1. O vacancy with 2 Al substituting for 2 neighboring Hf near the a-HfO2/a-In2O3 interface, in the amorphous HfO2, 0.0 Å away from interface 1: HISS (remark: one site in one model; a metastable level in HSE06; the defect moves or rebonds away from this site; a nearby site is lower; a lower state of another sort isn't counted; the same calculation in HSE06 missed its lab check) ε(+1/0) − E_VBM, a-In2O3 1.69 eV